Simulation summary

Crystal	Space group	Method	Remark	Net moment [μB per atom]
PbOs2O6 (lead osmium oxide)	P-31m, trigonal	r2SCAN	-	0.00
Dy2Mg2AuGe3	P63/mmc	r2SCAN	4f moments left out	0.00
Na2(OH)2·3H2O	Cm, monoclinic	r2SCAN+rVV10	-	0.00
spinel calcium ferrite	-	r2SCAN+U	-	0.00